Calculated properties

At the r²SCAN+U+rVV10 level, monoclinic VO2F (vanadium dioxyfluoride) in C2/m, monoclinic shows a shear modulus of 27 GPa and an elastic modulus of 65 GPa.
According to r²SCAN+rVV10, tetragonal LuMgPt2Bi2 in P-4m2, tetragonal has a shear modulus of 40 GPa and an elastic modulus of 105 GPa.
According to PBEsol, tetragonal Ra4Hg2SnBi in P4/mmm, tetragonal has a shear modulus of 13 GPa and an elastic modulus of 33 GPa.
At the r2SCAN level, BaCaMgTe3 in Pnma shows a shear modulus of 16 GPa and an elastic modulus of 41 GPa.